Calculated properties

Q: What does r2SCAN+D3(BJ) give for C6H22Br4N2Sn (space group P-1) (at 4 GPa)?
A: The calculated bandgap energy is 4.60 eV.

Task: estimate the PBEsol+DMFT result for Sc6CrIr5 (space group Immm).
Answer: calculated bandgap energy 0.00 eV